DFT results

DD-RSH-CAM predicts that potassium incorporated on the aluminum sublattice in ordered In<sub>0.25</sub>Al<sub>0.75</sub>As (space group P-43m) (ordered phase of the alloy) has a distance between K and its nearest neighbor As in the +1 charge state of 2.98 Å, a displacement of K from the lattice site in charge state +1 of 0.77 Å, a distance between K and its nearest neighbor As in the 0 charge state of 2.93 Å, a displacement of K from the lattice site in charge state 0 of 0.82 Å, a distance between K and its nearest neighbor As in the -1 charge state of 2.86 Å and a displacement of K from the lattice site in charge state -1 of 0.65 Å.